First-principles data

ErFeO3 orthoferrite by r2SCAN → Neel temperature without 4f moments 610 K, mean field temperature without 4f moments 831 K, Curie Weiss temperature without 4f moments -777 K, magnon bandwidth 95 meV, fastest magnon speed 33 km/s
Cr2MnAl (space group P4mm) by r2SCAN → mean Bader charge (Cr) -0.06 e, mean Bader charge (Mn) -0.45 e, mean Bader charge (Al) 0.57 e
Ca3Co2O7 (space group No. 9) by r²SCAN+U → energy above hull 83 meV/atom, density 4.35 g/cm³
Mg2Zn3Al (space group No. 166) by r2SCAN → quadrupole coupling size (Zn) 2.75 MHz, highest NQR line (Zn) 0.810 MHz, field gradient Vzz (Al) -0.29 ×10²¹ V/m², field gradient's asymmetry (Al) 0.00, quadrupole coupling size (Al) 1.03 MHz, highest NQR line (Al) 0.310 MHz
B1 lutetium monotelluride by r²SCAN+rVV10 → plasma frequency 6.22 eV, rms Fermi velocity 8.61 ×10⁵ m/s, resistivity times mean free path 11.4 ×10⁻¹⁶ Ω m²
Gd2MoO6 (space group No. 15) by r²SCAN shifted to the HSE06 gap → refractive index at long wavelengths 2.16, electronic permittivity 4.66, refractive index at 589 nm 2.22, birefringence at long wavelengths 0.093, birefringence at 589 nm 0.106, Abbe number 25
Sc3AlO (space group No. 65) by r2SCAN → electrons per atom (filled shells, Sc 3d) 1.8, band centre from the Fermi level (filled shells, Sc 3d) -1.95 eV, electrons per atom (filled shells, Al 3p) 2.7, band centre from the Fermi level (filled shells, Al 3p) -2.17 eV, electrons per atom (filled shells, O 2p) 4.9, band centre from the Fermi level (filled shells, O 2p) -7.00 eV
Ba2Ag3Zn4Ga (space group No. 115) by r2SCAN → field gradient Vzz (Ba) -1.39 ×10²¹ V/m², field gradient's asymmetry (Ba) 0.59, quadrupole coupling size (Ba) 7.92 MHz, highest NQR line (Ba) 4.18 MHz, field gradient Vzz (Ga) -3.16 ×10²¹ V/m², field gradient's asymmetry (Ga) 0.00
Na2LiFeN2 (space group No. 72) by r²SCAN+rVV10 → nearest neighbours (Fe–N) 1.87 Å, nearest neighbours (Li–N) 2.02 Å, nearest neighbours (Na–N) 2.73 Å
CaAg5SbO6 (space group No. 163) by r2SCAN → volume 14.4 Å³/atom
Zr6ZnBi (space group No. 200) by r2SCAN → log moment slope with log volume -0.19, hydrostatic bulk modulus 99.8 GPa
Ca2NiMnCm2O8 (space group Cm) by r²SCAN+U → net moment 0.00 μB per formula unit
ZrCo2Ga5 (space group No. 139) by r2SCAN → interband ε2 (3 eV) 17, interband ε2 (5 eV) 13
CoCu2Al7 (space group No. 128) by r2SCAN → states at the Fermi level 0.26 per eV per atom
BaIn2Ga (space group Amm2) by r2SCAN → plasma frequency 3.64 eV, rms Fermi velocity 5.84 ×10⁵ m/s, resistivity times mean free path 23.6 ×10⁻¹⁶ Ω m², lowest plasma frequency 3.25 eV, highest plasma frequency 3.83 eV, resistivity times mean free path along best axis 21.1 ×10⁻¹⁶ Ω m²
ScMn3Pt12 (space group No. 123) by r2SCAN → energy of formation -0.66 eV/atom